First-principles data

We ran HSE06+D3 on germanium tetrabromide (GeBr4) (I-42m, No. 121) and found that its CBM effective mass is 0.97 m₀.
When Y3Ga3In2N8 (P2/m, No. 10) is calculated with r2SCAN, the CBM effective mass is 0.20 m₀.